- Ba5Co5O14 (C2): r2SCAN+U bulk modulus 108 GPa
- CaCl2 (calcium chloride) (Pbca): r2SCAN bulk modulus 37 GPa
- Fe4Co5 (I4/mmm): r2SCAN bulk modulus 196 GPa
- CuPt-type PtAg: r2SCAN bulk modulus 181 GPa
- Fe2Al3 (I4/mmm): r2SCAN bulk modulus 124 GPa
- GaTi2F9 (P-3m1): r2SCAN bulk modulus 112 GPa
- CaW5B18 (P3m1): r2SCAN bulk modulus 211 GPa
- Zr2GeTe (R3m): r2SCAN bulk modulus 102 GPa
- CaMn3(P2O7)2 (P21/c): r2SCAN+U bulk modulus 91 GPa
- Pd7Ga3 (C2/m): r2SCAN bulk modulus 167 GPa
- G-phase Ti6Ni16Si7: r2SCAN bulk modulus 215 GPa
- Y2Ti3O9 (Pnma): r2SCAN bulk modulus 184 GPa
- In2Ti2O7 (Fd-3m): r2SCAN+rVV10 bulk modulus 210 GPa
- Ti7Co3 (P6_3mc): r2SCAN bulk modulus 136 GPa
- Ir3Ga5 (P-4n2): r2SCAN bulk modulus 182 GPa
- Ca6Ge2O (P2_1/c): r2SCAN bulk modulus 36 GPa
- gamma-brass Au5Cd8: r2SCAN bulk modulus 95 GPa
- La2PdCu5 (Cmcm): r2SCAN bulk modulus 87 GPa
- Y3GeS2 (Immm): r2SCAN bulk modulus 85 GPa
- Zr4Zn2O (C2/m): r2SCAN bulk modulus 131 GPa
- Ba4Sb3 (I-43d): r2SCAN+rVV10 bulk modulus 31 GPa
- Ba2As2S5 (Pca21): r2SCAN+rVV10 bulk modulus 31 GPa
- NaYI4 (P2/c): r2SCAN bulk modulus 8 GPa
- Sc2SnO (Pnma): r2SCAN bulk modulus 80 GPa
- Zr27VTe26 (P-6m2): r2SCAN bulk modulus 98 GPa
- Ca2In (Pnma): r2SCAN+rVV10 bulk modulus 31 GPa
- In6IrO12 (R-3): r2SCAN+rVV10 bulk modulus 175 GPa
- orthorhombic neodymium chromite: r2SCAN+U bulk modulus 193 GPa
- rock-salt lead polonide: r2SCAN+rVV10 bulk modulus 42 GPa
- LaRh2Ge (Cmcm): r2SCAN bulk modulus 133 GPa
- Cu2CdSnTe4 (I-42m): r2SCAN bulk modulus 49 GPa
- CoMoSeO6 (P2_1): r2SCAN+U+rVV10 bulk modulus 57 GPa